NaBe4SbO7 [P63mc, no. 186], holes; r2SCAN + spin-orbit coupling; Seebeck coefficient at 600 K (doping 1e+18 per cm³): 819 μV/K; Seebeck coefficient at 600 K (doping 1e+19 per cm³): 620 μV/K; Seebeck coefficient at 600 K (doping 1e+20 per cm³): 422 μV/K; Seebeck coefficient at 600 K (doping 1e+21 per cm³): 223 μV/K
Ba3CaGe2O8 [P-3m1, no. 164], holes; HSE06 + spin-orbit coupling (remark: The holes are so heavy that they may hop rather than move in bands, which the calculation assumes); Seebeck coefficient at 600 K (doping 1e+18 per cm³): 851 μV/K; Seebeck coefficient at 600 K (doping 1e+19 per cm³): 653 μV/K; Seebeck coefficient at 600 K (doping 1e+20 per cm³): 455 μV/K; Seebeck coefficient at 600 K (doping 1e+21 per cm³): 261 μV/K
Ag2O3 [Fdd2, no. 43], n-type conduction; HSE06 + spin-orbit coupling; Seebeck coefficient at 600 K (doping 1e+18 per cm³): -669 μV/K; Seebeck coefficient at 600 K (doping 1e+19 per cm³): -471 μV/K; Seebeck coefficient at 600 K (doping 1e+20 per cm³): -277 μV/K; Seebeck coefficient at 600 K (doping 1e+21 per cm³): -104 μV/K
La2GeI2 [P-3m1, no. 164], n-type conduction; r2SCAN + spin-orbit coupling (remark: The undoped crystal's own electrons and holes change the coefficient by 10 μV/K or more up to 10¹⁹ per cm³ at 600 K and up to 10²⁰ at 900 K, and the second set's often at heavier doping and lower temperature too. Those values hang on the gap, and on giving electrons and holes the same relaxation time. r2SCAN usually makes a gap too narrow. HSE06 gives these bands a gap of 0.55 eV); Seebeck coefficient at 600 K (doping 1e+18 per cm³): -352 μV/K; Seebeck coefficient at 600 K (doping 1e+19 per cm³): -404 μV/K; Seebeck coefficient at 600 K (doping 1e+20 per cm³): -228 μV/K; Seebeck coefficient at 600 K (doping 1e+21 per cm³): -70 μV/K